At the r²SCAN ΔSCF level, an O atom (neighbours Zn at 2.06 Å (which has 5 O), In at 2.10 Å (5 O), In at 2.17 Å (6 O), In at 2.19 Å (6 O)) in amorphous oxide with a metal composition of In:Ga:Zn = 10:1:1 (pristine, quenched model 5) (remark: not checked against measurements; a learned potential made the glass) shows a core-level O 1s binding-energy shift (relative to its element's mean in the defect-free film) of -0.07 eV.

At the r²SCAN ΔSCF level, an O atom (of a hydroxyl; neighbours Ga at 2.01 Å (which has 5 O), Zn at 2.02 Å (5 O), Ga at 2.21 Å (5 O); H at 0.976 Å; 0.98 Å from the defect) at two interstitial H from a split H2 (charge 0; as one H on metal and a hydroxyl; the metals nearest to either H are Zn at 1.6 Å, Ga at 2.4 Å, Zn at 2.5 Å, Ga at 2.6 Å and Zn at 2.7 Å) in amorphous InGaZnO4 of low density (5.53 g/cm³) (remark: a learned potential made the glass) shows a core-level O 1s binding-energy shift (relative to its element's mean in the defect-free film) of 1.40 eV.

According to r²SCAN ΔSCF, an O atom (neighbours Ga at 1.83 Å (which has 5 O), Ga at 1.89 Å (4 O), Ga at 1.94 Å (5 O); 3.16 Å from the defect) at an O vacancy holding one H (charge +1; as H on metal; the missing O was bonded to 3 Ga; nearest metals Ga at 1.7 Å, Ga at 2.1 Å, Ga at 2.3 Å, Ga at 3.3 Å and Ga at 3.3 Å) in amorphous Ga2O3 (remark: not checked against measurements; a learned potential made the glass; without the cell's charged background, about 0.2 eV higher per unit of positive charge) has a core-level O 1s binding-energy shift (relative to its element's mean in the defect-free film) of -0.30 eV.

At the HSE06 ΔSCF level, an O atom (bonded to 1 H at 1.04 Å and 2 Ga at 1.84 to 1.98 Å; bonded to the added H; 4.6 Å into the amorphous InGaZnO4 from the interface) at a Ga vacancy with added 3 H (charge 0; 3.0 Å into the amorphous InGaZnO4 from the interface) in a stack of amorphous InGaZnO$_{4}$ with an amorphous SiO$_{2}$ overlayer (remark: atoms' shifts narrowly missed their lab check; one small model of the interface; includes a wider rearrangement of the stack; an unsure alignment; atoms move off their sites) shows a core-level O 1s binding-energy shift (relative to the same atom without the defect) of 0.09 eV.

At the r²SCAN ΔSCF on HSE06 geometries level, an O atom (bonded to 3 Ga at 1.96 to 2.03 Å; 0.1 Å from the defect's centre; 1.3 Å into the GaN from the interface at the Ga face (0001) of GaN) at an N vacancy (charge +1; 1.3 Å into the GaN from the interface at the Ga face (0001) of GaN) in a stack of SiO$_{2}$ on the polar planes of GaN (remark: atoms' shifts narrowly missed their lab check; one small model of the interface; atoms move off their sites) shows a core-level O 1s binding-energy shift (relative to the same atom without the defect) of 1.72 eV.

According to LAK ΔSCF on r²SCAN geometries, a hydroxyl's O at interstitial H (charge -1; with two electrons trapped on metals) in amorphous ternary oxide containing indium and gallium in a mole ratio of 1 to 5 (remark: a learned potential made the glass; without the cell's charged background, about 0.2 eV higher per unit of positive charge; some sites may ionize in a larger cell; some sites aren't minima in HSE06; most sites include a lasting rearrangement of the glass; most sites are probably less stable than at charge +1) has a core-level O 1s binding-energy shift (relative to its element's mean in the defect-free film, mean over 33 sites) of 0.94 eV, a core-level O 1s binding-energy shift (relative to its element's mean in the defect-free film, lowest of 33 sites) of 0.23 eV, a core-level O 1s binding-energy shift (relative to its element's mean in the defect-free film, highest of 33 sites) of 2.08 eV, a core-level O 1s binding-energy shift (relative to its element's mean in the defect-free film, mean over the 11 sites where it's bonded to 2 Ga) of 1.08 eV, a core-level O 1s binding-energy shift (relative to its element's mean in the defect-free film, mean over the 4 sites where it's bonded to 3 Ga) of 1.28 eV and a core-level O 1s binding-energy shift (relative to its element's mean in the defect-free film, mean over the 12 sites where it's bonded to 1 In and 1 Ga) of 0.72 eV.

At the HSE06 ΔSCF level, an O atom (bonded to 1 Si at 1.56 Å and 1 Hf at 2.01 Å with an angle of 126°; 5.9 Å from the defect's centre; 0.1 Å into the amorphous HfO2 from the SiO2/HfO2 interface nearest the channel's upper face) at an O vacancy (charge 0; 0.9 Å into the amorphous SiO2 from the SiO2/HfO2 interface nearest the channel's upper face) in a stack of HfO$_{2}$/SiO$_{2}$ gate stack on Si(001) (remark: atoms' shifts narrowly missed their lab check; one small model of the interface; includes a wider rearrangement of the stack; its carriers may lie in a trap of the stack's own; atoms move off their sites; a lower structure may be missing; includes this model's interface dipole) shows a core-level O 1s binding-energy shift (relative to the mean line inside the amorphous SiO2 on the channel's upper face without the defect) of -1.54 eV.

At the HSE06 ΔSCF on r²SCAN geometries level, the O atom (of those within 4 Å) whose 1s level changes most at an O vacancy holding two H (charge 0) in amorphous ternary oxide containing indium and zinc in a mole ratio of 1 to 2 (remark: not checked against measurements; a learned potential made the glass; some sites include a lasting rearrangement of the glass) shows a core-level O 1s binding-energy shift (relative to its element's mean in the defect-free film, mean over 8 sites) of -0.13 eV, a core-level O 1s binding-energy shift (relative to its element's mean in the defect-free film, lowest of 8 sites) of -0.67 eV, a core-level O 1s binding-energy shift (relative to its element's mean in the defect-free film, highest of 8 sites) of 0.64 eV, a scatter (1σ) of the core-level O 1s binding-energy shift (over 8 sites) of 0.46 eV, a core-level O 1s binding-energy shift (relative to its element's mean in the defect-free film, mean over the 3 sites where it's bonded to 2 In and 1 Zn) of -0.13 eV and a core-level O 1s binding-energy shift (relative to its element's mean in the defect-free film, mean over the 3 sites where it's bonded to 2 In and 2 Zn) of -0.04 eV.

According to PBEsol ΔSCF on HSE06 geometries, an O atom (bonded to 2 Si at 1.60 to 1.63 Å with an angle of 137°; 2.6 Å from the defect's centre; 1.5 Å into the amorphous SiO2 from the interface) at interstitial H (charge +1; 0.3 Å into the Si from the interface) in a stack of SiO2 on Si(001) (model 2) (remark: atoms' shifts narrowly missed their lab check; one small model of the interface) has a core-level O 1s binding-energy shift (relative to the same atom without the defect) of 0.76 eV, an initial-state part of the O 1s shift (relative to the same atom without the defect) of 0.82 eV and a final-state (screening) part of the O 1s shift (relative to the same atom without the defect) of -0.06 eV.

According to r²SCAN ΔSCF on HSE06 geometries, an O atom (bonded to 1 Al at 1.76 Å and 2 In at 2.00 to 2.15 Å; 4.5 Å from the defect's centre; 2.0 Å into the amorphous InGaZnO4 from the interface) at an O vacancy with added 2 Cl (charge +2; 1.2 Å into the amorphous InGaZnO4 from the interface) in a stack of amorphous InGaZnO$_{4}$ with an amorphous Al$_{2}$O$_{3}$ overlayer (remark: atoms' shifts narrowly missed their lab check; one small model of the interface; includes a wider rearrangement of the stack) has a core-level O 1s binding-energy shift (relative to the mean line inside the amorphous InGaZnO4 without the defect) of -0.25 eV.

According to r²SCAN ΔSCF on HSE06 geometries, an O atom (bonded to 3 Hf at 2.02 to 2.07 Å; 2.3 Å from the defect's centre; 6.0 Å into the monoclinic HfO2 from the interface) at interstitial H (charge -1; 4.5 Å into the monoclinic HfO2 from the interface) in a stack of m-phase HfO$_{2}$(001) on an amorphous SiO$_{2}$ layer (remark: atoms' shifts narrowly missed their lab check; one small model of the interface) has a core-level O 1s binding-energy shift (relative to the same atom without the defect) of -0.18 eV.

At the HSE06 ΔSCF on r²SCAN geometries level, an O atom (neighbours Zn at 1.90 Å (which has 4 O), Zn at 1.91 Å (4 O), Zn at 1.96 Å (4 O), In at 2.17 Å (6 O)) in amorphous ternary oxide containing indium and zinc in a mole ratio of 1 to 3 (pristine, quenched model 5) (remark: not checked against measurements; a learned potential made the glass) shows a core-level O 1s binding-energy shift (relative to its element's mean in the defect-free film) of 0.52 eV.

At the r²SCAN ΔSCF on HSE06 geometries level, an O atom (bonded to 1 Hf at 2.09 Å and 3 In at 2.22 to 2.39 Å; 2.3 Å from the defect's centre; 2.1 Å into the amorphous In2O3 from the interface) at an O vacancy (charge +2; 2.6 Å into the amorphous In2O3 from the interface) in a stack of amorphous In$_{2}$O$_{3}$ with an amorphous HfO$_{2}$ overlayer (remark: atoms' shifts narrowly missed their lab check; one small model of the interface; includes a wider rearrangement of the stack) shows a core-level O 1s binding-energy shift (relative to the mean line inside the amorphous In2O3 without the defect) of 0.51 eV.

According to r²SCAN ΔSCF, an O atom (neighbours Ga at 1.89 Å (which has 4 O), Ga at 1.89 Å (4 O), In at 2.21 Å (5 O); 2.49 Å from the defect) at interstitial H (charge -1; as H on metal; nearest metals In at 1.7 Å, Ga at 2.4 Å, Ga at 2.9 Å, In at 2.9 Å and In at 3.2 Å) in amorphous In-Ga-Zn oxide (In:Ga:Zn = 3:1:1) (remark: not checked against measurements; a learned potential made the glass; usually not the lowest form at this charge; without the cell's charged background, about 0.2 eV higher per unit of positive charge) has a core-level O 1s binding-energy shift (relative to its element's mean in the defect-free film) of 0.25 eV.

At the LAK ΔSCF on r²SCAN geometries level, an O atom (neighbours Ga at 1.81 Å (which has 4 O), Ga at 1.99 Å (4 O), In at 2.13 Å (4 O); 2.36 Å from the defect) at an O vacancy with one H 2.2 Å away (charge -1; as H on metal; the missing O was bonded to 2 Ga and 1 Zn; the metals nearest to the vacant site are Ga at 1.6 Å, Zn at 1.7 Å, Ga at 2.7 Å, Zn at 3.1 Å and Zn at 3.2 Å) in amorphous In-Ga-Zn oxide (In:Ga:Zn = 1:1:2) (remark: not checked against measurements; a learned potential made the glass; metals trap two of the electrons, and in HSE06 such forms are almost never as stable as charge +1; includes a lasting rearrangement of the glass; without the cell's charged background, about 0.2 eV higher per unit of positive charge) shows a core-level O 1s binding-energy shift (relative to its element's mean in the defect-free film) of 0.00 eV.

According to HSE06 ΔSCF, an O atom (bonded to 3 Hf at 2.06 to 2.18 Å; 2.5 Å from the defect's centre; 0.8 Å into the amorphous HfO2 from the interface) at N on O's site with added H (charge 0; 0.9 Å into the amorphous In3GaZn2O8 from the interface) in a stack of amorphous HfO2 on amorphous In3GaZn2O8 (remark: atoms' shifts narrowly missed their lab check; one small model of the interface) has a core-level O 1s binding-energy shift (relative to the mean line inside the amorphous HfO2 without the defect) of 0.08 eV.

According to HSE06 ΔSCF on r²SCAN+rVV10 geometries, an O atom (in C2H7O2Si; bonded to C and Si; accepting an H bond from O) of the adsorbed product of the step O-SiMe(OMe)2* + H2O → O-SiMe(OH)(OMe)* + MeOH (earlier: SiMe(OMe)3 binds at O-H and loses OMe as MeOH) on OH-terminated amorphous SiO$_{2}$ (4.1 OH nm⁻²) (0.69 nm⁻² coverage) (remark: not checked against measurements; one small patch, and a learned potential made the glass; the surface is metastable, as it has a lower form; the product may have lower forms) has a core-level O 1s binding-energy shift (relative to O bonded to C and Si in gaseous SiMe(OMe)3) of 0.39 eV.

At the r²SCAN ΔSCF on r²SCAN+rVV10 geometries level, an O atom (in ClMoO2; bonded to Mo, and to Ni of the surface) of reacted MoO2Cl2 (split into ClMoO2 (on Ni) and Cl (on Ni)) on bare Ni(111) surface (1.20 nm⁻² coverage) (remark: not checked against measurements; other products may be lower) shows a core-level O 1s binding-energy shift (relative to O bonded to Mo in gaseous MoO2Cl2, after adding the adsorbate-free surface's work function) of -3.40 eV, an initial-state part of the O 1s shift (relative to O bonded to Mo in gaseous MoO2Cl2, after adding the adsorbate-free surface's work function) of -0.40 eV and a final-state (screening) part of the O 1s shift (relative to O bonded to Mo in gaseous MoO2Cl2, after adding the adsorbate-free surface's work function) of -3.00 eV.

According to LAK ΔSCF on r²SCAN geometries, an O atom (bonded to 1 Al at 1.78 Å and 2 Hf at 2.03 to 2.15 Å; bonded to the added Al; 1.7 Å into the amorphous HfO2 from the electrode's outer plane) at Al on Ta's site (in the electrode's outer plane) in a stack of amorphous HfO$_{2}$ layer between (001)-oriented TaN electrodes with an additional 4.8 oxygen atoms per square nanometre (remark: atoms' shifts narrowly missed their lab check; one small model of the interface; the stack has a lower, rebuilt form) has a core-level O 1s binding-energy shift (relative to the same atom without the defect) of 0.09 eV.

According to HSE06 ΔSCF, an O atom (bonded to 2 Si at 1.63 to 1.65 Å with an angle of 132°; 3.3 Å from the defect's centre; 1.8 Å into the amorphous SiO2 from the interface) at an O vacancy (charge 0; 0.4 Å into the Si0.5Ge0.5 from the interface) in a stack of SiO2 on Si0.5Ge0.5(001) strained to Si (remark: atoms' shifts narrowly missed their lab check; one small model of the interface; the alloy is an ordered stand-in) has a core-level O 1s binding-energy shift (relative to the same atom without the defect) of 0.04 eV.

At the HSE06 ΔSCF on r²SCAN geometries level, an O atom (neighbours Ga at 1.85 Å (which has 5 O), Zn at 1.89 Å (4 O), Ga at 1.90 Å (5 O); 3.61 Å from the defect) at interstitial H (charge -1; as H on metal; nearest metals Zn at 1.7 Å, Ga at 1.7 Å, Zn at 2.7 Å, Zn at 3.0 Å and Zn at 3.1 Å) in amorphous ternary oxide containing gallium and zinc in a mole ratio of 1 to 2 (remark: not checked against measurements; a learned potential made the glass; usually not the lowest form at this charge; without the cell's charged background, about 0.2 eV higher per unit of positive charge) shows a core-level O 1s binding-energy shift (relative to its element's mean in the defect-free film) of -0.25 eV.

According to r²SCAN ΔSCF on r²SCAN+rVV10 geometries, an O atom (bonded to C, and to Hf of the surface) of intact adsorbed acetic acid on fluorinated monoclinic HfO$_{2}$(001) surface with 7.6 bridging F atoms per nm² (0.95 nm⁻² coverage) (remark: not checked against measurements; one of several forms of this termination; the surface is metastable, as it has a lower form) has a core-level O 1s binding-energy shift (relative to O bonded to C in gaseous AcOH) of 0.22 eV, an initial-state part of the O 1s shift (relative to O bonded to C in gaseous AcOH) of 1.77 eV and a final-state (screening) part of the O 1s shift (relative to O bonded to C in gaseous AcOH) of -1.55 eV.

According to PBEsol ΔSCF on r²SCAN geometries, C on Al's site next to Y on Al's site in alpha-Al2O3 [R-3c] (charge +1, atom: O with 1 C at 1.30 Å, 1 Al at 2.02 Å and 1 Y at 2.38 Å, 1.3 Å from the defect) (remark: such values missed their lab check) has a core-level O 1s binding-energy shift (relative to the perfect crystal) of 2.78 eV.

According to PBEsol ΔSCF on HSE06 geometries, an O atom (bonded to 3 Al at 1.78 to 1.87 Å; 2.9 Å from the defect's centre; 2.3 Å into the amorphous Al2O3 from the interface) at a Ga dangling bond (backed by two As and one O) with added OH (charge 0; 0.2 Å into the amorphous Al2O3 from the interface) in a stack of Al$_{2}$O$_{3}$/cation-terminated In$_{0.5}$Ga$_{0.5}$As(001) (remark: atoms' shifts narrowly missed their lab check; one small model of the interface; the alloy is an ordered stand-in) has a core-level O 1s binding-energy shift (relative to the same atom without the defect) of 0.15 eV, an initial-state part of the O 1s shift (relative to the same atom without the defect) of 0.23 eV and a final-state (screening) part of the O 1s shift (relative to the same atom without the defect) of -0.08 eV.